Computed values

TlCaSeBr (R3m) by rev-vdW-DF2 -> directionally averaged hole effective mass (harmonic mean) 0.525 mₑ